amorphous SiO2 with 4.1 OH per nm², tricarbonyl(cycloheptatriene)molybdenum adsorbed on a full inhibitor layer of (dimethylamino)trimethylsilane (bound by SiMe3(NMe2) + H* → SiC3H9* + C2H7N; 2.8 per nm²), 1.45 nm² cell; transition-state theory on HSE06-D3(BJ)//r²SCAN+rVV10 (remark: not checked against measurements; one patch of a glass that a learned potential made; the slab has a lower form; with estimated vibrations); log10(k_des/s⁻¹) for molecular desorption at 150 °C: 11.4; log10(k_des/s⁻¹) for molecular desorption at 250 °C: 12.7
a-HfO2 (6.7 OH/nm²), (cyclopentadienyl)tris(dimethylamido)hafnium adsorbed on a full inhibitor layer of hexanethiol (bound by HexSH + OH* → C6H13S* + H2O; 4.2 per nm²), 1.19 nm² periodic slab model; transition-state theory on ωB97M-V//r²SCAN+rVV10 (remark: not checked against measurements; one patch of a glass that a learned potential made; with estimated vibrations); log10(k_des/s⁻¹) for molecular desorption at 150 °C: 10.8; log10(k_des/s⁻¹) for molecular desorption at 250 °C: 12.4